Formula, Symmetry, Case, Method, Work function Φ [eV]
CaZnSn(110) slab, F-43m, 9.3 Å film, optB88-vdW, 3.78